Calculated properties

SiH₂N(C(CH₃)(NCH₃))(CH₃)(ad) on the copper (111) crystal face by rev-vdW-DF2 -> shortest N–Cu bond length between adsorbate and surface 2.07 Å, shortest Si–Cu bond length between adsorbate and surface 2.41 Å, longest C-N bond length in the adsorbate 1.47 Å, internal C-C bond length of the adsorbate 1.51 Å, internal N-Si bond length of the adsorbate 1.82 Å, internal Si-H bond length of the adsorbate 1.50 Å